Compound & Space group & Theory & Theoretical energy gap [eV] \\
\hline
SrPa$_2$F$_{11}$ & Ibam & r²SCAN & 0.0 \\